DFT results

formula  symmetry  case  method  result
RuCo₄Ni₃  Pmmm, #47  neutral V(Ni) (next to 8 Co, 2 Ni and 2 Ru), calculated in a cell of 32 atoms  r2SCAN meta-GGA  density of states within about 0.4 eV of the Fermi level 0.869 states/eV per atom; spin polarisation near the Fermi level -54.23 %; net spin moment of the cell 45.08 μB; largest spin moment on one atom 2.086 μB
CaIn₂SnTe₄  P2/m, #10  -  r2SCAN meta-GGA  density of states within about 0.4 eV of the Fermi level 0.421 states/eV per atom
FePd₄  I4/m, #87  -  DFT (PBEsol)  density of states within about 0.4 eV of the Fermi level 1.067 states/eV per atom; spin polarisation near the Fermi level -32.06 %; shear modulus (Hill average) 70.58 GPa; Young's modulus (Hill average) 189.3 GPa; elastic constant C11 278.5 GPa; elastic constant C12 145.2 GPa
Ti₂Ni₂Ag  P4/mbm, #127  Nb(Ti), 1 out of 12  DFT (PBEsol)  density of states within about 0.4 eV of the Fermi level 0.857 states/eV per atom